Compound & System & Theory & Remark & Result \\
\hline
Si dangling bond with two Si and one O back bonds near the Si(001)/Al$_{2}$O$_{3}$ interface & 0.6 Å into the Si from interface 1, the upper (001) face of Si against Al2O3, total charge 0, reaction: Si• + HF → Si-F + H & r2SCAN+rVV10 & one path at one site in one model; the released atom ends up bonded, not free; not checked against measurements & energy difference between final and initial states, E$_{f}$ − E$_{i}$ -0.23 eV \\
gas-phase silylation Rh(acac)3 + SiH4 → Rh(SiH3)(acac)2 + Hacac & Hacac: acetylacetone (enol), acac: acetylacetonate & ωB97M-V//ωB97X-D3(BJ) & not checked against measurements & H(products) − H(reactants) at 298 K -1.3 kJ/mol; reaction free energy ΔG at 100 °C and 1 bar -28.0 kJ/mol; reaction free energy ΔG at 200 °C and 1 bar -35.7 kJ/mol; reaction free energy ΔG at 300 °C and 1 bar -43.4 kJ/mol; reaction free energy ΔG at 400 °C and 1 bar -51.2 kJ/mol \\